crystal & space group & system & functional & remark & result \\
\hline
Mo2O5 & C2/c & - & r²SCAN+U & - & largest atomic moment 1.52 μB; magnetisation 0.00 T; lead of parallel spins over the best other order -4.1 meV per magnetic atom \\
Au2TiSi & Pmmn & - & r2SCAN & - & formation energy -0.4 eV per atom \\
NiPd5B & Cm & (001) facet & r2SCAN & - & surface energy 1.4 J/m² \\
Zn3O2S & P3 & - & r²SCAN+rVV10 & - & formation energy -1.4 eV per atom \\
WS4 & C2 & - & r²SCAN+rVV10 & - & net magnetic moment 0.0 μB per atom \\
VCr2Cu & P4/mmm & - & r2SCAN & - & volume 13 Å³ per atom \\
NaMoAsS & R3m & - & r²SCAN+rVV10 & - & density 5.22 g/cm³; energy above competing phases 42 meV/atom; cohesive energy 4.09 eV/atom \\
Ba3RhSe5 & P21/m & - & r2SCAN & - & formation energy -1.7 eV per atom \\
Ni2SnRuO6 & P-1 & - & r²SCAN+U+rVV10 & the magnetic order is undecided & largest atomic moment 1.66 μB; magnetisation 0.00 T; size of the spin polarisation at Fermi level 0.00 %; lead of parallel spins over the best other order -75 meV per magnetic atom \\
Zr2RuO6 & P21/c & - & r2SCAN & - & largest atomic moment 1.09 μB; magnetisation 0.00 T; lead of parallel spins over the best other order -28 meV per magnetic atom \\
BaCaSn2Sb4 & Pm & - & r2SCAN & - & density 5.53 g/cm³; energy above competing phases 56 meV/atom; cohesive energy 3.18 eV/atom; states at Fermi level 0.19 per eV per atom \\
CuMn3F8 & C2/m & - & r²SCAN+U & - & shear modulus 30 GPa; Young's modulus 77 GPa \\
Bi & P-3m1 & start: HSE06 & G₀W₀@HSE06 with spin-orbit coupling & - & margin of the class by G0W0 0.71 eV; inversion energy by G0W0 (negative if inverted) -2.28 eV; lasting inversion energy by G0W0 -0.71 eV \\
Fe3GeH & Pm-3m & - & r2SCAN & - & volume 10 Å³ per atom \\
YNi2Pd4 & Cmmm & - & PBEsol & - & volume 15 Å³ per atom \\
La3RhS6 & Pmc21 & non-spin-polarized & r²SCAN+rVV10 & - & formation energy -2.0 eV per atom \\
TiMo6Te6 & C2/m & double counting: fixed, bands: r2scan, kelvin: 600 & r²SCAN+DMFT at 600 K with a fixed double counting & - & magnetic ions' share of the states at the poorer edge of the gap by DMFT, taken as 0 if there is no gap or a wide band sets it 0.00 % \\
Lu2NiGeF2 & P3m1 & (10-12) surface, no spin & r2SCAN & perhaps lowered by a distortion & surface energy 0.8 J/m² \\
ScTiVN3 & P3m1 & - & r2SCAN & - & shear modulus 186 GPa; Young's modulus 446 GPa \\
Na2V3O7 & C2/m & - & r2SCAN & - & bulk modulus 138 GPa \\
Zr2Mo2Si & P21/m & - & r2SCAN & - & volume 18 Å³ per atom \\
Sc3HfH8 & I4/mmm & - & r2SCAN & - & volume 9 Å³ per atom \\
BaPdAl2O5 & Cmcm & - & HSE06 & - & formation energy -2.5 eV per atom \\
YZnGaO4 & P2/m & - & r2SCAN & - & net magnetic moment 0.0 μB per atom \\